Simulation summary

formula & space group & system & method & remark & (−1/−2) double acceptor level above the valence band [eV] & pressure derivative of the (-1/-2) level position above the valence-band maximum [meV/GPa] & linear pressure coefficient of E_CBM − ε(-1/-2) [meV/GPa] \\
\hline
cubic boron arsenide & F-43m & Hᵢ-Va_B, global-minimum configuration found for each charge state & DD-r2SCAN & not checked against measurements & 1.12 & 7 & -14 \\